Cu6PdRhN2 [P4/mmm, no. 123] (1:1 superlattice) was studied in DFT-LDA (remark: doubtful: it includes the strain energy of another functional's geometry), where its energy of formation equals 0.14 eV/atom.

Within SevenNet-0+D3(BJ) (machine-learned potential), MgZnSn2O6 [Pm, no. 6] (1:1 superlattice) is found to have an energy of formation of -1.78 eV/atom.

KTlPb2I6 [C2/m, no. 12] (2:2 superlattice) was studied in MACE-MPA-0 (machine-learned potential), where its energy of formation equals -0.98 eV/atom.

Within RPBE, Hf2TaNbC2N2 [R3m, no. 160] (1:1 superlattice) (remark: doubtful: it includes the strain energy of another functional's geometry) is found to have an energy of formation of -1.04 eV/atom.

ScGaAlBP4 [Pm] (1 + 1 superlattice) was studied in RPBE, where its energy of formation equals -0.41 eV/atom.

Within r²SCAN, SrNaIn2 [Fm-3m, no. 225] is found to have an energy of formation of -0.33 eV/atom.

Within PW91, Ga2Al2SiCO2 [P3m1, no. 156] (2:2 superlattice) (remark: doubtful: it includes the strain energy of another functional's geometry) is found to have an energy of formation of -0.60 eV/atom.

Ga3PAsSb [P3m1, no. 156] was studied in PET-OMAD-S (machine-learned potential), where its energy of formation equals -0.23 eV/atom.

Within GGA-PBEsol, Th2Sn3Bi3 [R-3m] (1 + 1 superlattice) is found to have an energy of formation of -0.45 eV/atom.

Within MS2, WRe3 [P-6m2, no. 187] (remark: doubtful: it includes the strain energy of another functional's geometry) is found to have an energy of formation of 0.15 eV/atom.

Pb2STe [Pm] was studied in MACE-MPA-0 (machine-learned potential), where its energy of formation equals -0.44 eV/atom.

Within r²SCAN, Cs2SnGeBr6 [P4/mmm, no. 123] (2:2 superlattice) (remark: doubtful: differences from other cells or methods may come from unequal k-meshes, smearings or other settings) is found to have an energy of formation of -1.38 eV/atom.

MgSnSe2 [Pm, no. 6] was studied in GGA-PBEsol, where its energy of formation equals -0.71 eV/atom.

Within DFT-LDA, TaVNbCN2 [Amm2, no. 38] (1:1 superlattice) (remark: doubtful: it includes the strain energy of another functional's geometry) is found to have an energy of formation of -1.06 eV/atom.

Within PBE+D3(BJ), a nanosheet of NbSe2 is found to have an energy of formation of -0.73 eV/atom.

Within GGA-PBEsol, Ta2Nb2CN2 [I-4m2] (1 + 1 superlattice) is found to have an energy of formation of -0.97 eV/atom.

CdHgSSe [R3m, no. 160] was studied in GGA-PBE, where its energy of formation equals -0.39 eV/atom.

Within GGA-PBE, Sb3AlAs2P2 [Pmm2, no. 25] (1:1 superlattice) is found to have an energy of formation of 0.00 eV/atom.

CsKSn2P2 [P3m1, no. 156] (2:2 superlattice) was studied in r²SCAN, where its energy of formation equals -0.43 eV/atom.

ordered Ta0.5Nb0.5N [P-3m1, no. 164] was studied in r²SCAN (remark: doubtful: it includes the strain energy of another functional's geometry), where its energy of formation equals -1.30 eV/atom.

Ge2SnSiO8 [P1, no. 1] (1:1 superlattice) was studied in MACE-MPA-0+D3(BJ) (machine-learned potential), where its energy of formation equals -2.03 eV/atom.

Within PBE+D3, ZnPbHg2S2Te2 [P3m1] (1 + 1 superlattice) (remark: doubtful: it includes the strain energy of another functional's geometry) is found to have an energy of formation of -0.30 eV/atom.

Within GGA-PBE, Mn2FeCoPt2Ni2 [P4mm, no. 99] (2:2 superlattice) (remark: doubtful: it includes the strain energy of another functional's geometry) is found to have an energy of formation of -0.10 eV/atom.

Within GGA-PBE, LaYBr6 [P-6, no. 174] (remark: doubtful: it includes the strain energy of another functional's geometry) is found to have an energy of formation of -2.01 eV/atom.

A nanosheet of ordered In0.5Ga0.5S was studied in MACE-MPA-0+D3(BJ) (machine-learned potential), where its energy of formation equals -0.58 eV/atom.

Within rev-vdW-DF2, GeZnO2 [P4mm, no. 99] is found to have an energy of formation of -1.14 eV/atom.

YScIn2Al2N6 [P3m1, no. 156] (2:2 superlattice) was studied in GGA-PBE (remark: doubtful: it includes the strain energy of another functional's geometry), where its energy of formation equals -0.75 eV/atom.

TiTaSiGe [Pmm2, no. 25] was studied in GGA-PBE, where its energy of formation equals -0.32 eV/atom.

Within SevenNet-0 (machine-learned potential), Cr3Si-type Zr3Hg is found to have an energy of formation of -0.13 eV/atom.

Within GGA-PBEsol, InSc2AlO6 [R3, no. 146] is found to have an energy of formation of -2.94 eV/atom.

Within GGA-PBE, ordered W0.5Mo0.5Se2 [P-6m2, no. 187] (remark: doubtful: it includes the strain energy of another functional's geometry) is found to have an energy of formation of -0.60 eV/atom.

Within PBEsol+D3(BJ), cubic AlLaO3 [Pm-3m, no. 221] is found to have an energy of formation of -3.54 eV/atom. Experimentally, La2Al2O6 (R-3c) has a formation enthalpy of -3588 kJ/mol (298 K).